Simulation summary

| crystal | system | method | remark | result |
|---|---|---|---|---|
| α-cristobalite SiO2(101) with 4.9 single silanols per nm² | etch step (*O)3Si(OH) + HF(g) + NH3(g) → (*O)2SiF(OH) + *OH + NH3(g) (HF breaking the Si-O back bond, with NH3 as the proton's relay), 1.63 nm² cell | RPBE//r2SCAN+rVV10 | not checked against measurements; a proton is already shared or passed in the adsorbed state; other bonds change too | combined adsorption energy of the two reactant molecules before reaction (negative = exothermic) -1.02 eV |
| (0001) face of β-Si₃N₄ carrying 6.0 Si–H and 6.0 NH per nm² | etch step (*N)2(*NH)SiH + HF(g) + HF(g) → (*N)(*NH)SiHF + *NH + HF(g) (HF breaking the Si-N back bond (to *N), with a second HF as the proton's relay), lateral cell size: 1.50 nm² | HSE06-D3(BJ)//r2SCAN+rVV10 with a CCSD(T) cluster correction | not checked against measurements | combined adsorption energy E_ads of both molecules in the pre-reaction complex (negative if favourable) -0.82 eV; ΔE_rxn with reactants and products at infinite separation 0.06 eV; energy of reaction from infinitely separated reactants to surface-bound products prior to desorption -0.26 eV |